DFT results

## reaction chd(g) → 4 C(s) + 2 CH4(g), chd: 1,3-cyclohexadiene
r2SCAN+rVV10//rev-vdW-DF2 results
remark: not checked against measurements
electronic reaction energy: -2.76 eV
reaction free energy with each gas at 1 bar (200 °C): -3.33 eV
reaction free energy with each gas at 1 bar (300 °C): -3.44 eV
reaction free energy with each gas at 1 bar (400 °C): -3.53 eV

## gas-phase reaction C6H5NH2 + cyclo[NHSiH2NHSiH2] → C6H5NHSiH2NHSiH2NH2, second reactant: a molecular model of a silazane ring of two Si; surface modeled: silicon nitride
transition-state theory with Eckart tunneling on PW6B95-D3(BJ)//ωB97X-D3(BJ) results
remark: not checked against measurements; a structure keeps a stray imaginary mode
log10 of the rate constant in cm³ molecule⁻¹ s⁻¹ (100 °C, high-pressure limit): -24.9
log10 of the rate constant in cm³ molecule⁻¹ s⁻¹ (200 °C, high-pressure limit): -23.0
log10 of the rate constant in cm³ molecule⁻¹ s⁻¹ (300 °C, high-pressure limit): -21.7
log10 of the rate constant in cm³ molecule⁻¹ s⁻¹ (400 °C, high-pressure limit): -20.8

## Al3Ru2 (I4/mmm), F at a vacancy trap on the Al sublattice, the lowest of the inequivalent Al sites, F next to 4 Al and 1 Ru, including the vacancy's formation, F taken from F2 gas, removed Al referred to the pure element
PBEsol on rescaled r2SCAN geometries results
remark: not checked against measurements
solution energy (without zero-point energy): 1.22 eV
solution energy (with zero-point energy from r2SCAN): 1.23 eV

## rock salt lanthanum monoselenide
PBEsol + Boltzmann transport with electron-phonon scattering results
remark: the same calculation in r2SCAN missed its lab check on Hall coefficients for a constant mean free path; without dispersion, so weakly bound layers or chains may lie too far apart
ordinary weak-field Hall coefficient at 295 K (negative if electron-like): -3.20 ×10⁻¹⁰ m³/C
phonon-limited Hall mobility at 295 K: 18 cm²/(V s)

## CHCHCHCCHCHC on Rh(211)
r2SCAN+rVV10//rev-vdW-DF2 results
remark: the same calculation in rev-vdW-DF2 missed its lab check; the slab's lower magnetic state isn't used
formation energy (against CH4(g) and H2(g)): 6.44 eV

## surface-hydroxylated m-HfO2(-111) (2.3 OH_t and 2.3 OH_br per nm²), surface O atom (bonded to 2 Hf, and to Hf of the adsorbate; accepting an H bond from O; 0.7 Å below the adsorbate-free surface's top heavy atom) beside reacted HfCl4 (split into Cl3Hf (on Hf and O) and Cl (on Hf)), coverage 0.76 per nm²
PBEsol ΔSCF on r2SCAN+rVV10 geometries results
remark: its lab check passed, but had no case like this; other products may be lower
core-level O 1s binding energy (from the vacuum level of the adsorbate-free surface, calibrated to one measured line): 535.68 eV
core-level O 1s binding-energy shift (relative to the substrate's own line): 0.33 eV

## clean (100) surface of tungsten, one impact of a neutral 15 eV He atom, incident along the normal, on a line that passes 0.46 Å from W at the top and 1.80 Å from W 1.5 Å below the top, slab at 0 K, at the moment of the greatest force on the projectile
r2SCAN+rVV10 on r2SCAN geometries results
remark: not checked against measurements; one trajectory, not a mean
potential energy (relative to the slab at rest and the projectile far away): 12.76 eV

## clean C54-TiSi2(001), surface Ti atom (bonded to 8 Si, and to Cl of the adsorbate; 0.1 Å above the adsorbate-free surface's top heavy atom; one of 3 alike) beside intact adsorbed BCl3, coverage 0.64 per nm²
r2SCAN+rVV10 results
remark: the thin slab distorts; the surface is metastable, as it has a lower form
shortest bond length Ti-Si: 2.60 Å
longest bond length Ti-Si: 2.90 Å
bond length Ti-Cl (to the adsorbate): 2.61 Å

## amorphous In-Ga-Zn oxide (In:Ga:Zn = 1:3:2), Zn atom (with a share of the trapped electrons; neighbours O at 1.96, 2.05 and 2.07 Å; nearest metal In at 2.67 Å; 2.99 Å from the defect) at interstitial H (charge -1; as a hydroxyl; nearest metals Ga at 2.4 Å, Zn at 2.6 Å, In at 2.9 Å, Zn at 3.0 Å and Zn at 3.0 Å)
LAK on r2SCAN geometries results
remark: such values missed their lab check; a learned potential made the glass; metals trap two of the electrons, and in HSE06 such forms are almost never as stable as charge +1; includes a lasting rearrangement of the glass
quadrupole coupling C_Q of ⁶⁷Zn: -17.7 MHz
field-gradient asymmetry η: 0.64

## underdense amorphous InGaZnO4 of density 4.75 g/cm³, O atom (of a hydroxyl; neighbours Ga at 1.88 Å (which has 3 O), In at 2.21 Å (6 O); H at 0.964 Å; 0.96 Å from the defect) at an O vacancy holding two H (charge +2; as one H on metal and a hydroxyl; the missing O was bonded to 1 In, 1 Ga and 1 Zn; nearest metals Ga at 1.8 Å, In at 2.1 Å, Zn at 2.6 Å, Ga at 3.1 Å and Zn at 3.8 Å)
DFT-r2SCAN results
remark: not checked against measurements; a learned potential made the glass; without the cell's charged background, about 0.2 eV higher per unit of positive charge; with the core hole its sign may differ
initial-state O 1s binding-energy shift (relative to its element's mean in the defect-free film): 1.42 eV
initial-state O 1s binding-energy shift (relative to the same atom without the defect): 1.58 eV

## AbBcA BaCcB-stacked α-In2Se3 bilayer with the fourfold-coordinated sides facing outward, under a vertical pressure of 0.5 GPa, sites lettered from the bottom, anions in capitals
DFT (LDA) results
remark: not checked against measurements; a layer's own planes slip at some shifts, so it may keep its form only by symmetry
interlayer spacing between the facing atomic planes: 2.705 Å
electrostatic potential step (vacuum above minus below): 47.1 mV
interlayer shear mode of rigid layers: 15.5 cm-1
interlayer breathing mode of rigid layers: 26.8 cm-1
mean electrostatic potential at the upper layer's atoms minus the lower's: 47.8 mV

## ALD surface step Si2H6* + Cl* → SiH3SiH2* + HCl* on Mo(110) with 8.9 nm⁻² of preadsorbed Cl, 1.12 nm² cell
RPBE//rev-vdW-DF2 results
remark: an adsorbed state may be short-lived; the layer rearranges into a higher form than its reference, and a lower one may exist; only an estimate, as no saddle converged
activation barrier from the separately adsorbed reactants: 2.31 eV
reverse activation barrier from the separately adsorbed products: 1.78 eV

## Ru_4 cluster on monolayer WSe2, lowest form found, unreacted with the surface
rev-vdW-DF2 results
remark: the same calculation in r2SCAN+rVV10 missed its lab check; rests on an intact structure that is metastable against reacting with the surface
energy to split into adsorbed clusters of 2 and 2 atoms: 4.20 eV

## H-passivated Si(001)-2×1, except at the reaction site, with a single P atom in the closest non-bonded top-layer site of the same type, reaction Cl* + H* → HCl(g) (recombinative desorption) at neighbouring atoms of two dimers in one row (Si-Cl and Si-H), no H on P, 2.36 nm² cell
transition-state theory on HSE06-D3(BJ)//r2SCAN+rVV10 results
remark: r2SCAN+rVV10 missed its lab check on barriers; a lower path may exist; the products lie above the transition state
log10 of the rate constant of crossing the barrier in s⁻¹ (400 °C): -7.9
log10 of the rate constant of crossing the barrier in s⁻¹ (600 °C): -2.9
log10 of the rate constant of crossing the barrier in s⁻¹ (800 °C): 0.2
log10 of the rate constant of crossing the barrier in s⁻¹ (1000 °C): 2.4

## bare Cu(100) substrate, ordered monolayer of the carboxylic acid C13H26O2 (R-COOH → RCOO* + ½ H2, R = dodecyl), 4.51 molecules per nm², 2 per cell
BEEF-vdW on rev-vdW-DF2 geometries results
remark: this kind of calculation missed its lab check; such changes were mostly too negative
change in work function on coating: -0.60 eV

## the gas-phase dissociative electron attachment e⁻ + ZrClBr → ZrBr⁻ + Cl
CCSD(T)//ωB97X-D3(BJ) results
remark: not checked against measurements
thermochemical threshold energy at 0 K: 4.09 eV